Simulation summary

Formula  Symmetry  Case  Functional  Result  experimental value
(100)-oriented Co2GeSi surface  C2/m, #12  5.8 Å thick  PBE  DOS within ~0.2 eV of E_F 0.790 states/eV per atom  -
rock-salt PbSe  Fm-3m  (001) surface, 18.6 Å film  SCAN  E_vac − E_CBM 3.65 eV  PbSe (Fm-3m): electron affinity = 4.2 eV